Calculated properties

MoO2Br(ads) on β-Mo2N(001) (Mo/N-term.) / detailed balance with unit sticking on rev-vdW-DF2 (remark: this method missed its lab check on binding energies) / log10 of the thermal desorption rate constant k_des in s⁻¹ at 200 °C -38.2 / log10 of the thermal desorption rate constant k_des in s⁻¹ at 300 °C -28.2 / log10 of the thermal desorption rate constant k_des in s⁻¹ at 400 °C -21.3
SF4 on Si(111) whose top Si atoms each carry one H, undissociated, 0.87 molecules/nm² / rev-vdW-DF2//r²SCAN+rVV10 (remark: not checked against measurements) / E_slab+ads − E_slab − E_ads,free -0.18 eV
interstitial O2 molecule in a-InZnO with In:Zn = 1:5, at a site beside a void where it rests at charge 0 as a triplet O2 molecule, with O bonded to In at 2.62 Å, and O bonded to Zn at 2.44 Å, Fermi level at the conduction band minimum, against O2 gas / HSE06 (relaxed in HSE06) (remark: a learned potential made the glass; not checked against measurements, and a related check on crystals missed; without dispersion; one site in one model) / energy required to form the defect in charge state 0 1.06 eV
the reaction IrO(CH2CHCH2)* → IrO* + CH2CHCH2* on Ir(111) / r²SCAN+rVV10//rev-vdW-DF2 (remark: the same calculation in rev-vdW-DF2 missed its lab check) / barrier height from the adsorbed reactant to the transition state 0.41 eV
gaseous POF2⁻, singlet, anion of: difluorooxophosphorus / ωB97X-D3(BJ) / ZPE 0.227 eV
gaseous Ir(acac)⁻, quartet, anion of: (acetylacetonato)iridium / ωB97X-D3(BJ) (remark: a ground state's spin is unsure) / ZPE 3.011 eV
amorphous HfO2 with 6.7 OH per nm², reaction Ti(NMe2)4 → Ti(NMe2)3* + NMe2* (Ti(NMe2)4 = tetrakis(dimethylamido)titanium), 1.19 nm² cell / r²SCAN+rVV10 (remark: one patch of a glass that a learned potential made) / bond distance of the new Ti-O bond in the final state 2.21 Å / bond distance of the new N-Hf bond in the final state 2.13 Å
proton bound to O at the 180° domain wall on (100) in tetragonal PbTiO3, strained to match SrTiO3 in a and b, defect carrying charge +1 at (0.5, 0.5, 0) in units of the non-polar parent's lattice vectors, sheet density of one defect per 65 Å² of wall, wall translated with a flat profile / LDA on r²SCAN+rVV10 geometries (remark: not checked against measurements; the path didn't fully converge; the true top may be higher; uncorrected for its images' field, which can attract the wall; may not be converged with the cell's length) / ΔE‡ of the domain-wall step through the defect, easier direction 0.188 eV / Ea for the wall step through the defect, harder direction 0.189 eV / overall activation energy for the domain wall to cross the defect, easier direction 0.533 eV / highest overall energy barrier for domain-wall motion past the defect in the harder direction 0.535 eV
amorphous 1:1:2 indium-gallium-zinc oxide, In atom (bonded to 5 O at 2.03 to 2.30 Å), no defects, quench #2 / r²SCAN with semicore states (remark: such values missed their lab check, which had only other elements; a learned potential made the glass) / ¹¹⁵In C_Q -244 MHz
reaction Ru(acac)2(CO)2* → Ru(CH3C(O)CHC(CH2)O)(acac)(CO)2* + H* on Ru(0001) precovered with 12.6 Si per nm², 1.59 nm² cell, acac: acetylacetonate / harmonic transition-state theory on RPBE//rev-vdW-DF2 (remark: the surface itself rearranges; an adsorbed state may be short-lived; the layer has a lower arrangement that the search missed; the barrier may be far too high, as the path may not begin at the reactant's lowest pose; the layer rearranges into a lower form than its reference; the search may have missed a lower arrangement of the layer; only an estimate, as no saddle converged; may be too fast, as any rise to the separated fragments isn't counted; the reactant is unbound in this method, so this means little) / log10 of the forward rate constant in s⁻¹ at 200 °C -7.0 / log10 of the forward rate constant in s⁻¹ at 300 °C -4.0 / log10 of the forward rate constant in s⁻¹ at 400 °C -1.9
amorphous In3GaZn2O8 capped with amorphous Al2O3, Ga atom (bonded to 4 O at 1.81 to 1.90 Å; 0.4 Å into the amorphous In3GaZn2O8 from the interface) in a stack / hybrid DFT (HSE06) (remark: one small model of the interface) / ground-state IAO charge of Ga 1.11 e
pristine Ni(111) surface, reaction MoO2Cl2 → MoO2Cl* + Cl* (dissociative adsorption), 0.83 nm² supercell / r²SCAN+rVV10 (remark: not checked against measurements; a more strongly bound state lies off this path) / binding energy before reaction (negative if bound) -2.29 eV
gas-phase DEA pathway from Te(CF3)2 to the fragment anion CF3⁻ and its neutral counterpart Te(CF3) / ωB97M-V//ωB97X-D3(BJ) (remark: not checked against measurements) / thermodynamic threshold energy at 0 K 0.35 eV
p(2×1)-O/Mo(110) (0.5 ML, threefold hollow), surface Mo atom (bonded to O, H and 10 Mo, and to N of the adsorbate; 1.1 Å below the adsorbate-free surface's top heavy atom) beside the adsorbed product of the step N2H4 → NHNH2* + H* (N2H4 dissociates at a bond to H), at a coverage of 0.89/nm² / r²SCAN ΔSCF on r²SCAN+rVV10 geometries (remark: the product may have lower forms) / Fermi-referenced Mo 3d5/2 XPS binding energy calibrated to a single measured peak 228.24 eV / Mo 3d5/2 core-level shift with respect to the substrate line 0.34 eV / Mo 3d5/2 initial-state shift vs. the substrate line 0.46 eV / final-state term of ΔEB(Mo 3d5/2) relative to the substrate peak -0.12 eV
cubic copper (Cu) (Fm-3m), freestanding 1.86-nm-thick (111)-oriented thin film, 9 layers of atoms, upper face decorated with ordered oxygen adatoms at an areal density of 9 nm⁻² / DFT (r2SCAN) (remark: magnetic here, unlike the bulk, perhaps spuriously; functionals differ widely on its moments) / maximum atomic magnetic moment 0.29 μ_B / min. on-site moment μ_min (negative if antiparallel to μ_max) 0.00 μ_B / summed site magnetic moments Σm_i per 19-atom cell 0.52 μ_B
CuAu-I Ga0.5Al0.5As, N_i defect, chemically ordered alloy / hybrid DFT (HSE06) (remark: a lower state may be missing; a charge may not be stable; this method missed its lab check) / ε(+1/0) − Ev 0.06 eV / Ec − ε(+1/0) 1.79 eV